- InGaZnO4 (space group P2/m, #10), H-F pair (H_i–F_i), Ga and Zn ordered in rows, charge +1, spin 1/2, about C1 symmetry, nucleus: O with 2 Ga at 1.81 to 2.07 Å and 1 Zn at 2.02 Å, 2.25 Å from the atom with the most spin: r2SCAN on HSE06 geometries (remark: a lower, rearranged state exists) ¹⁷O CQ -4.29 MHz, Voronoi spin population of the atom 0.354 electrons
- In-Ga-Zn oxide (amorphous, 1:1:2 metal atomic ratio), In atom (bonded to 5 O; 3.50 Å from the defect) at interstitial H (charge -1; as a hydroxyl; nearest metals Zn at 2.4 Å, Zn at 2.5 Å, In at 2.7 Å, Zn at 2.8 Å and Zn at 3.3 Å): r2SCAN (remark: such values missed their lab check, which had only other elements; a learned potential made the glass; metals trap two of the electrons, and in HSE06 such forms are almost never as stable as charge +1; includes a lasting rearrangement of the glass) ¹¹⁵In nuclear quadrupole coupling constant (C_Q) 268 MHz, quadrupolar asymmetry 0.20